orthorhombic As₄FeOs (P2₁2₁2) by r²SCAN => cell volume per atom 16 A^3/atom
Tl2RaO4 (Fd-3m) by r²SCAN => magnetization M 0.0 Bohr magnetons per atom
trigonal As₂CeNa₂ (P3̄m1) by r²SCAN+rVV10 => mass density 4.40 g/cm3, decomposition energy (negative if stable) 44 meV atom⁻¹, E_coh 3.51 eV/atom
trigonal MgMnO₆P₂ (P312) by r²SCAN+U => maximum magnetic moment on an individual atom 4.27 μB, μ0M 0.00 T, FM stabilisation energy against the most favourable competing order -2 meV per magnetic atom
Tl2Cd3PoTe3 (P21/m) by r²SCAN+rVV10 => mass density 7.13 g/cm3, decomposition energy (negative if stable) 51 meV atom⁻¹, E_coh 2.44 eV/atom
orthorhombic BCuF₄ (Cmcm) by r²SCAN => E_form -2.4 eV/atom
cubic CdNi₄Ti (F4̄3m) by r²SCAN => cell volume per atom 13 A^3/atom
monoclinic HK₂O₄Ta (Cm) by r²SCAN => calculated band gap Eg 2.8 eV
tetragonal CaF₄Pd (I4/mcm) by r²SCAN => mass density 4.59 g/cm3, decomposition energy (negative if stable) 8 meV atom⁻¹, E_coh 4.44 eV/atom [measured: density = 4.59 g/cm³ (KBrF4 type, pycnometry)]
monoclinic CaCo₃O₆ (Cm) by r²SCAN => mass density 4.69 g/cm3, E_coh 5.06 eV/atom, density of states at the Fermi level 0.23 per eV per atom
monoclinic F₂Na (P2₁/m) by HSE => calculated band gap Eg 4.1 eV
orthorhombic AlSbTeZn (Pmm2) by HSEsol => calculated band gap Eg 1.3 eV
PbOs2O6 (R32) by r²SCAN linear response, mean field => mean-field T_N from linear-response exchange constants 978 K
tetragonal Cs₂H₅Rh (P4/mmm) by r²SCAN => cell volume per atom 20 A^3/atom
cubic MnNa₂O₆W (Fm3̄m) by r²SCAN => mass density 5.92 g/cm3, decomposition energy (negative if stable) 62 meV atom⁻¹, E_coh 5.22 eV/atom
orthorhombic NO₂TaYb (Pnma) by r²SCAN (remark: the magnetic order is undecided) => magnetization M 0.0 Bohr magnetons per atom
tetragonal Ag₂O₄Pr (I4₁/a) by GGA-PBE => mass density 7.16 g/cm3, decomposition energy (negative if stable) -23 meV atom⁻¹, density of states at the Fermi level 0.55 per eV per atom
cubic AlLi₂Pd (F4̄3m) by GGA-PBE => calculated band gap Eg 0.0 eV
tetragonal AgCl₃K (I4/m) by HSEsol => calculated band gap Eg 0.0 eV
hexagonal As₄CoNi₃ (P6₃/mmc) by r²SCAN => maximum magnetic moment on an individual atom 0.46 μB, μ0M 0.05 T, absolute value of the spin polarization at EF 16 %, FM stabilisation energy against the most favourable competing order 0.0 meV per magnetic atom
Ba6Cr2O9 (R32) by r²SCAN => maximum magnetic moment on an individual atom 2.14 μB, μ0M 0.00 T, FM stabilisation energy against the most favourable competing order -216 meV per magnetic atom
orthorhombic BLaS₃ (Pna2₁) by r²SCAN => E_form -1.6 eV/atom
rhombohedral Ba₂MgMoO₆ (R3̄m) by r²SCAN+rVV10 => mass density 5.99 g/cm3, decomposition energy (negative if stable) 51 meV atom⁻¹, E_coh 5.85 eV/atom
tetragonal AsB₂Sb (I4̄2d) by HSE => calculated minimum direct band gap 1.56 eV, mass density 5.81 g/cm3, decomposition energy (negative if stable) 254 meV atom⁻¹